DFT results

With DFT (r2SCAN), we obtain for a (100) slab of Fe5Ga2Si (space group No. 139) a vacuum work function of 4.56 eV.
With DFT (r2SCAN), we obtain for the (010) surface of Y4Hf4N9 (space group Immm) a vacuum work function of 2.16 eV.
With DFT (r2SCAN), we obtain for a (110) slab of YCo4B4 (space group No. 137) a vacuum work function of 3.19 eV.
With DFT (r2SCAN), we obtain for the (0001) surface of CsTi2W7Si18N36 (space group P-6m2) a vacuum work function of 2.85 eV.
Calculations on a (10-13) slab of ScTiN2 (space group No. 194) with DFT (r2SCAN) yield a vacuum work function of 3.54 eV.
Calculations on a (0001) slab of KHf2Zr2N5 (space group No. 166) with r²SCAN+rVV10 yield a vacuum work function of 2.56 eV.
Calculations on the (0001) surface of Zr9Sn4N6 (space group R-3m) with DFT (r2SCAN) yield a vacuum work function of 5.08 eV.
Calculations on a (11-2) slab of La2Th3O (space group No. 12) with DFT (r2SCAN) yield a vacuum work function of 3.41 eV.